First-principles data

Task: estimate the MACE-MPA-0 (machine-learned potential) result for ordered MgSe0.5Te0.5 (I-42d, tetragonal) ((001) biaxial strain, ε = -2.4%).
Answer: volume 30 Å³/atom

Task: estimate the TPSS result for Ga2BiSbO8 (Immm, orthorhombic) (remark: doubtful: it includes the strain energy of another functional's geometry).
Answer: formation energy -1.4 eV/atom

Q: What does PBEsol give for Ti3Pt3Ge2Pb (I-4m2, tetragonal)?
A: The calculated band gap is 0.8 eV.

Q: What does SevenNet-0 (machine-learned potential) give for hafnium tantalum carbide (Hf2Ta2C3) (I4/mmm, tetragonal) (remark: without LO-TO splitting)?
A: The highest zone-center phonon frequency is 669 cm-1.

Task: estimate the HSE06 result for SrMg2Bi2 intermetallic (I4/mmm, tetragonal).
Answer: lowest optical phonon at the zone centre (negative if imaginary) 50.14 cm⁻¹

Q: What does vdW-DF-cx give for tantalum niobium titanium nitride (TaNbTiN3) (Amm2, orthorhombic)?
A: The density of states within about 0.2 eV of the Fermi level is 0.488 states/eV per atom.

Task: estimate the MACE-MPA-0 (machine-learned potential) result for barium cadmium copper oxide (BaCdCu2O4) (Cmmm, orthorhombic).
Answer: elastic Debye temperature 317.9 K

Task: estimate the r2SCAN result for Cs2HfBr5I (I4mm, tetragonal) (-1% [110] uniaxial strain).
Answer: energy relative to the unstrained cell 0.143 meV/atom and uniaxial stress, positive in tension -0.120 GPa

Q: What does PBEsol give for MoNiAl2 intermetallic (P4/mmm, tetragonal) (remark: doubtful: differences from other cells or methods may come from unequal k-meshes, smearings or other settings)?
A: The shear modulus (Hill average) is 81.68 GPa, the Young's modulus (Hill average) is 212.5 GPa, the elastic constant C11 is 248.6 GPa, the elastic constant C12 is 139.2 GPa, the elastic constant C13 is 145.6 GPa and the elastic constant C33 is 243.7 GPa.

Q: What does PBEsol give for titanium chromium nitride (TiCr3N4) (Pm-3m, cubic) (remark: not the ground state)?
A: The formation energy is -0.8 eV/atom.

Q: What does PET-OMat-S (machine-learned potential) give for TaNbFe intermetallic (Imma, orthorhombic)?
A: The formation energy is 0.0 eV/atom.

Q: What does PBEsol give for Sc2SbAsO6 (R3m, rhombohedral)?
A: The lowest optical phonon at the zone centre (negative if imaginary) is 58.44 cm⁻¹.

Q: What does MACE-MPA-0 (machine-learned potential) give for LiCa2AlO4 (I-42m) (remark: doubtful: it relaxed to a cell whose proportions differ from the given one's by over 8%)?
A: The formation energy is -2.8 eV/atom.

Q: What does MACE-MPA-0 (machine-learned potential) give for MgNiPtZn intermetallic (F-43m, cubic)?
A: The formation energy is -0.5 eV/atom.

Q: What does vdW-DF3-opt2 give for scandium aluminum gallium silicide (Sc6AlGaSi4) (C2/m, monoclinic)?
A: The density of states within about 0.4 eV of the Fermi level is 0.561 states/eV per atom and the energy of mixing from Sc3AlSi2 and Sc3GaSi2 in the Immm structure is 0.096 meV/atom.

Task: estimate the PBEsol result for scandium carbide (Sc3C2) (P-3m1, trigonal) (pressurized to 15 GPa).
Answer: density of states within about 0.2 eV of the Fermi level 0.344 states/eV per atom

Q: What does optB88-vdW give for La3Zn3Si2Ge (R32, rhombohedral)?
A: The volume is 23 Å³/atom.

Q: What does PBEsol+D3(BJ)-ATM give for CdBe3S3Se (Pmm2)?
A: The static dielectric constant is 8.

Q: What does optB88-vdW give for Ag2Au2TeSe (Cmm2, orthorhombic)?
A: The formation energy is 0.1 eV/atom.

Task: estimate the LDA result for rubidium rhodium telluride (RbRhTe2) (R-3m, rhombohedral) (remark: doubtful: it includes the strain energy of another functional's geometry).
Answer: formation energy -0.6 eV/atom

Task: estimate the HSE06 result for magnesium lanthanum iron sulfide (MgLa2FeS6) (R-3, rhombohedral).
Answer: calculated band gap 0.0 eV

Q: What does PET-OMat-S+D3(BJ) (machine-learned potential) give for TeSePtS6 (Cm)?
A: The formation energy is -0.1 eV/atom.

Q: What does BEEF-vdW give for Y4NbV3Si4 (I-42m) (remark: doubtful)?
A: The volume is 19 Å³/atom.

Task: estimate the HISS result for AlPO4 (P21) (-2.4% biaxial strain in the (001) plane) (remark: without LO-TO splitting).
Answer: highest zone-center phonon frequency 1309 cm-1